ScPtAl (Pnma), (001) surface, 11.3 Å film by r2SCAN meta-GGA → work function 3.58 eV
TiVAl2 (P4/mmm), (110) surface, 9.6 Å film by r2SCAN meta-GGA → work function 4.14 eV
SnAuNiSb, (11$\bar{2}$0) surface slab, roughly 10 angstroms thick, using the ordered phase's crystallographic axes, outermost tin atoms replaced by lead by SG4 → work function 4.20 eV
IrBi2 (C2/m), (110) surface, 7.8 Å film by HSE06 hybrid DFT → work function 4.47 eV
Cr$_2$Mo (10$\bar{1}$0) surface (P6$_3$/mmc), t$_{film}$ = 4.1 Å by DFT (PBEsol) → work function 4.52 eV
Al$_2$GaAuLa, (100) surface slab, ~9 Å slab cut parallel to {100} of the tetragonal parent structure, with Sn occupying the outermost Al sites by BEEF-vdW → work function 4.22 eV
InAu$_4$Sc$_5$ (101) surface (P4/mmm), t$_{film}$ = 6.6 Å by DFT-LDA → work function 3.84 eV
YAl (110) surface (Pm$\bar{3}$m), t$_{film}$ = 12.6 Å by DFT-LDA → work function 3.70 eV
Ag$_8$P (110) surface (I4/mmm), t$_{film}$ = 12.1 Å by DFT (PBEsol) → work function 4.47 eV
SnZr$_2$ (100) surface (Pnma), t$_{film}$ = 8.9 Å by HSE06 hybrid DFT → work function 3.62 eV
Cu$_2$P (100) surface (P4/nmm), t$_{film}$ = 10.9 Å by r2SCAN meta-GGA → work function 5.07 eV
PdRu$_5$Zr$_6$ (001) surface (Immm), t$_{film}$ = 6.9 Å by DFT (PBEsol) → work function 4.30 eV
Cu$_2$CaGe (10$\bar{1}$0) surface (P6$_3$/mmc), t$_{film}$ = 7.1 Å by DFT (PBEsol) (remark: doubtful: this method may have relaxed the cell to another structure than the given one) → work function 3.55 eV
AgPdSr$_2$ (110) surface (P4/mmm), t$_{film}$ = 5.3 Å by MVS → work function 2.26 eV
full-Heusler SnPd$_2$Sc (110) surface, t$_{film}$ = 11.5 Å by DFT (PBEsol) → work function 4.02 eV
Co2Ni2Cu3 (R-3m), (0001) surface, 14.3 Å film by DFT (PBEsol) → work function 5.00 eV
Ir$_3$HfSc$_2$ (110) surface (P4/mmm), t$_{film}$ = 8.8 Å by r2SCAN meta-GGA → work function 4.25 eV
BiCuO$_3$ (100) surface (Pnma), t$_{film}$ = 9.9 Å by HSE06 hybrid DFT → work function 5.52 eV
InZnZr$_4$ (110) surface (C2/m), t$_{film}$ = 14.5 Å by vdW-DF-C09 → work function 3.44 eV
VSnO2 (R-3m), (11-20) surface, 4.6 Å film by HSE03 (remark: doubtful: this k-mesh is coarse for a metal) → work function 4.02 eV
In$_4$AgY$_5$ (101) surface (P4/mmm), t$_{film}$ = 10.5 Å by r2SCAN+SOC → work function 3.73 eV
ordered Sr$_{0.5}$Ca$_{0.5}$AgAs (11$\bar{2}$0) surface (P$\bar{3}$m1), t$_{film}$ = 6.7 Å by DFT (PBEsol) → work function 4.16 eV
Sn$_2$InPd$_2$Au (11$\bar{2}$0) surface (P$\bar{3}$m1), t$_{film}$ = 9.1 Å by r2SCAN+SOC → work function 4.64 eV
Cs2TcBr6 (Fm-3m), (111) surface, 12.1 Å film by r2SCAN meta-GGA → work function 5.21 eV